Simulation summary

Compound	Space group	Theory	Average bond length from N to its 4 closest atoms [Å]	Average bond length from P to its 4 closest atoms [Å]
monoclinic B₄P₃N	Cm, #8	DFT-PBEsol	1.723	1.928